Simulation summary

4H-CSi, Zn at the Si position (Zn_Si), 4H polytype, charge -1, spin 1/2, on the hexagonal site of Si, about Cs symmetry, nucleus: C with 3 Si at 1.82 to 1.83 Å and 1 Zn at 2.00 Å, 3.35 Å from the atom with the most spin, mean of 2 alike by r2SCAN on HSE06 geometries (remark: in a test radical the isotropic part was over 25% off the all-electron value) -> isotropic ¹³C hyperfine coupling constant 10.4 MHz, ¹³C anisotropic hyperfine parameter b (A∥ = a + 2b) 7.37 MHz